DFT results

[r2SCAN] NaNbS₂ (sodium niobium sulfide) (P6₃/mmc, No. 194), (101̄0) surface plane, terminated by half a layer of NaNb, with S beneath: workfunction = 3.18 eV
[r2SCAN] Ti₆In₂N (titanium indium nitride) (P4/mmm, No. 123), (001) surface plane, terminated by 2 Ti, with TiIn beneath: workfunction = 4.00 eV
[r2SCAN] Co₂TaAl intermetallic (Fm3̄m, No. 225), (111) surface plane, terminated by half a layer of Al, with Co beneath: workfunction = 4.54 eV
[r2SCAN] CsCl-type YbCd, (100) surface plane, terminated by half a layer of Cd, with Yb beneath: workfunction = 3.61 eV
[r2SCAN] C14 MoBe₂, (101̄0) surface plane, Mo₂Be-terminated, with Mo₂Be beneath: workfunction = 4.10 eV
[r2SCAN] CeMg2Si2-type BaPd₂As₂, (100) surface plane, PdAs₂-terminated, with BaPd beneath: workfunction = 5.29 eV
[r2SCAN] Sc₄Ru₃Al intermetallic (R3̄m, No. 166), (011̄2) surface plane, terminated by half a layer of RuAl, with 2 Sc beneath: workfunction = 3.60 eV
[r2SCAN] Ta₄Rh₅Sb₅ (tantalum rhodium antimonide) (I4̄, No. 82), (120) surface plane, Ta₄Rh₅Sb₅-terminated, with Ta₄Rh₅Sb₅ beneath: workfunction = 4.41 eV